First-principles data

DFT-HSE06 gives osmium at the zirconium position (OsZr) in m-ZrO₂ (μ_tot(q = +3) = 1 μB, μ_tot(q = +2) = 2 μB) (remark: such values missed their lab check) an emission FWHM at 0 K for electron capture in charge state +3 of 0.52 eV.
DFT-PBEsol gives the band of the symmetric C-H stretch of CH3 bonded to N (4 modes per cell) at the reacting site after the step O-H* + SiMe2(NMe2)2 → O-SiMe(NMe2)2* + CH4 on low-cristobalite SiO₂(101) (single-silanol coverage: 4.9 nm⁻²) (cell covering 1.6 square nanometres) (remark: not checked against measurements; the product may have lower forms) an out-of-plane IR intensity per cell of 100 km/mol.
DFT-r2SCAN gives an O atom (bonded to 1 In, 1 Ga and 1 Zn; 3.03 Å from the defect) at an O vacancy holding one H (charge -1; as H on metal; the missing O was bonded to 2 In, 1 Ga and 1 Zn; nearest metals In at 2.1 Å, Ga at 2.1 Å, Zn at 2.2 Å, In at 2.3 Å and Zn at 3.3 Å) in InGaZnO₄ in the amorphous phase (remark: not checked against measurements; a learned potential made the glass; it may ionize in a larger cell; metals trap two of the electrons, and in HSE06 such forms are almost never as stable as charge +1; without the cell's charged background, about 0.2 eV higher per unit of positive charge; with the core hole its sign may differ) an initial-state chemical shift of the O 1s binding energy from its mean in the defect-free film of -0.46 eV and an O 1s binding energy shift in the initial-state approximation, relative to the same atom without the defect of 0.21 eV.
ωB97X-D3(BJ) predicts that the transition state of the gas-phase oxidative addition RhCl(PF3) + CH4 → RhH(CH3)Cl(PF3) (triplet path) has a bond-breaking C···H distance of 1.85 angstrom, a Mayer bond order of the breaking C–H bond of 0.20, a bond-forming Rh···C distance of 2.10 angstrom, a Mayer bond order of the forming Rh-C bond of 0.83, a bond-forming Rh···H distance of 1.56 angstrom and a Mayer bond order of the forming Rh-H bond of 0.72.
G0W0 from r2SCAN + r2SCAN+rVV10 relaxation energies predicts that silicon at the molybdenum position (SiMo) in 2H-MoTe₂ in P6₃/mmc (remark: not converged with the cell's size; a charge may not be stable; not checked against measurements) has a (2+/+) thermodynamic transition level above the valence band edge of 0.01 eV.
B2GP-PLYP-D3(BJ)//ωB97X-D3(BJ) gives the gas-phase electron-impact dissociative ionization GaH₂(NiPr₂) + e⁻ → H⁺ + GaH(NiPr₂) + 2e⁻ (remark: not checked against measurements) an E_th (thermochemical, 0 K) of 16.97 eV.
LAK ΔSCF on r2SCAN geometries predicts that an O atom (of a hydroxyl; neighbours Ga at 1.94 Å (which has 5 O), Zn at 2.03 Å (4 O); H at 0.968 Å; 0.97 Å from the defect) at interstitial H (charge +1; as a hydroxyl; nearest metals Ga at 2.5 Å, Zn at 2.5 Å, Zn at 2.6 Å, Zn at 2.7 Å and In at 2.8 Å) in amorphous In-Ga-Zn oxide (In:Ga:Zn = 1:1:4) (remark: a learned potential made the glass; without the cell's charged background, about 0.2 eV higher per unit of positive charge) has an O 1s XPS binding energy shift vs. the mean over O atoms in the defect-free film of 1.93 eV.
BEEF-vdW on rescaled rev-vdW-DF2 geometries gives Cl in place of one Ir atom 4.4 Å below the Al/Ir-terminated IrAl(110) surface (remark: the same calculation in rev-vdW-DF2 missed its lab check on pure metals) a Cl-for-Ir substitutional energy with μ(Cl) = E(HCl, gas) − ½E(H₂, gas) and μ(Ir) = E(solid Ir) per atom of 5.51 eV.
PW6B95-D3(BJ)//ωB97X-D3(BJ) gives the product complex of the gas-phase silylation TiCpCl3 + SiH4 → Ti(SiH3)Cl3 + CpH (multiplicity = 1) (remark: not checked against measurements) a H_rel (298 K, separated reactants as zero) of 160.9 kJ mol⁻¹.
DFT-HSE06 predicts that magnesium at the gallium position complexed with fluorine at the oxygen position (MgGa–FO) in beta-Ga₂O₃ in C2/m (most stable geometry for each charge state) (remark: the supercell may bias an open shell's anisotropy; not checked against measurements) has a ΔE^f (q = +1, E_F = E_v, hydrostatic, ΔV/V_0 = -1.5%) of 80 meV, a ΔE^f (q = +1, E_F = E_v, hydrostatic, ΔV/V_0 = +1.5%) of -85 meV, a strain-induced shift in formation energy under -2% in-plane biaxial strain on (001), q = +1, E_F = E_VBM of 133 meV, a strain-induced shift in formation energy under +2% in-plane biaxial strain on (001), q = +1, E_F = E_VBM of -55 meV, a strain-induced shift in formation energy for charge state q = +1 with E_F at the valence band maximum, uniaxial stress along [100], ε = -1% of 6 meV and a strain-induced shift in formation energy for charge state q = +1 with E_F at the valence band maximum, uniaxial stress along [100], ε = +1% of -4 meV.
harmonic transition-state theory on RPBE//rev-vdW-DF2 predicts that the reaction Ni(Me-amd)* → Ni* + Me-amd* on Al/Ni-terminated NiAl(110) precovered with 4.3 CN per nm² (0.94 nm² cell, Me-amd: N,N'-dimethylacetamidinate) (remark: the surface itself rearranges; the saddle has no imaginary mode on a rigid slab; the layer rearranges into a higher form than its reference, and a lower one may exist; the search may have missed a lower arrangement of the layer) has a log10 of the forward rate constant in s⁻¹ at 200 °C of 10.1, a log10 of the forward rate constant in s⁻¹ at 300 °C of 10.4 and a log10 of the forward rate constant in s⁻¹ at 400 °C of 10.7.
LAK ΔSCF on r2SCAN geometries gives a Ga atom (with a share of the trapped electrons; neighbours O at 1.89, 1.90 and 1.93 Å; nearest metal In at 2.61 Å; 1.55 Å from the defect) at an O vacancy (charge 0; the missing O was bonded to 1 In and 2 Ga; nearest metals In at 1.1 Å, Ga at 1.5 Å, Ga at 3.2 Å, Ga at 3.3 Å and Ga at 3.4 Å) in amorphous In-Ga-Zn oxide (In:Ga:Zn = 1:4:1) (remark: not checked against measurements; a learned potential made the glass; includes a lasting rearrangement of the glass) a Ga 2p XPS binding energy shift vs. the mean over Ga atoms in the defect-free film of 0.11 eV.
r2SCAN+rVV10 predicts that initially clean wurtzite-structure ZnO(10-10) after S-for-O substitution at 4.5 nm⁻² (simulation cell with a 1.34 nm² cross-section parallel to the surface) has a mean Bader charge before modification of surface Zn bonded to 1 S of the added atoms of 1.26 e, a mean net atomic charge (Bader) after modification, surface Zn with 1 added S neighbours of 1.14 e, a mean Zn–O back-bond length before modification, for back bonds that stay intact, surface Zn bonded to 1 of the added S of 1.943 angstrom and a mean d(Zn–O) of intact back bonds, post-modification, surface Zn with 1 added S of 1.941 angstrom.
transition-state theory on r2SCAN+rVV10 (no better than guessing on published processes) predicts that the initial uptake of tetrakis(dimethylamido)hafnium after the inhibitor pivalic acid (100 Pa; a layer with a one-molecule gap in each cell wherever it stays) on clean Cu(111) vs. amorphous SiO₂ with 4.1 OH/nm² (precursor pressure of 10 Pa) (remark: this method missed its lab check on sticking probabilities; first steps on ideal surfaces, not a film's selectivity; one patch of a glass that a learned potential made; the limits are for a further step that takes 1 s or no time; the slab has a lower form; this approach missed its lab check on selectivity; uptake on Cu(111) is rough; uptake on SiO2 is rough) has a log10 uptake-rate ratio, Cu(111) over SiO₂, at 150 °C (lower bound) of -4.0 and an orders of magnitude by which uptake on Cu(111) is faster than on SiO₂ at 150 °C, upper limit of 3.1.
LAK predicts that Al₃NiY in Pnma (DFT-r2SCAN optimised structure, b_0 < a_0 < c_0) has a Sharvin conductance per unit area through the (111) plane of 0.519 ×10¹⁵ S/m².
rev-vdW-DF2//r2SCAN+rVV10 gives the reaction AsH3(g) → AsH2* + H* (dissociative adsorption) at the two atoms of one dimer (bare Si and bare Si) on clean Si(001)-(2×1) with a single subsurface Ga dopant atom just under the site (cell cross-section 2.36 nm² parallel to the surface) (remark: not checked against measurements) an overall reaction energy, from the separated reactants to the product of -2.20 eV.